DFT results

[r2SCAN+D3(BJ)-ATM+SOC] HgCdTe2 (R3m, rhombohedral), with the lattice vectors of HgZnTe2: computed bandgap energy = 0.21 eV
[MACE-MPA-0 (machine-learned potential)] GaAlSb2 (Cm): Debye temperature derived from elastic moduli = 249.1 K
[DFT-r2SCAN] InGaAlP3 (P3m1, trigonal), with the lattice vectors of InGaAlAs3: K0 = 49 GPa
[DFT-r2SCAN] Ca2FeH6 (Fm-3m, cubic) (remark: without LO-TO splitting): highest phonon wavenumber at q = 0 (without LO–TO splitting) = 1753 cm⁻¹